Formula, Space group, Method, Remark, Enthalpy of formation [eV per atom], lab value
nisbite (NiSb₂), -, SCAN, doubtful: it includes the strain energy of another functional's geometry, -0.23, formation enthalpy = -74.1 kJ/mol (ε)
Mg2SnGeO6, R3, BLYP, -, -2.17, -
TaWCN, Pmn21, mBEEF, doubtful: it includes the strain energy of another functional's geometry, -0.34, -
TbSc₄, "Fmmm, orthorhombic", PET-OMat-S (machine-learned potential), -, 0.06, -
AlH₃, "Immm, orthorhombic", optB88-vdW, -, -0.13, "AlH3 (phase not stated): formation enthalpy = -11.4 kJ/mol, or -0.0295 eV/atom (average value)"
MgSn3O4, Pmm2, r2SCAN+rVV10, -, -1.68, -
HfNbCSi, Pmn21, hybrid DFT (HSE06), doubtful: it includes the strain energy of another functional's geometry, -0.52, -
MgAgGaSe2S, P1, hybrid DFT (HSE06), -, -0.87, -
Ag2SnTe3, Imm2, DFT-LDA, doubtful: it includes the strain energy of another functional's geometry, -0.04, -
NbVB₂, "Amm2, orthorhombic", r2SCAN+SOC, doubtful: it includes the strain energy of another functional's geometry, -0.83, -
Hf4N4SO, Cmmm, SevenNet-l3i5 (machine-learned potential), -, -1.90, -
Cu₂GaBO₄, "I-4, tetragonal", DFT (r2SCAN), -, -1.49, -
LiNaZnS₂, "C2/c, monoclinic", DFT (PBEsol), -, -1.02, -
Pb3Si, Pmma, DFT (PBEsol), -, 0.42, -
CuSi, "Pm-3m, cubic", hybrid DFT (HSE06), doubtful: it includes the strain energy of another functional's geometry, 0.40, -
ordered Cd₀.₅Hg₀.₂₅Zn₀.₂₅S, "Pmm2, orthorhombic", r2SCAN+SOC, -, -0.71, -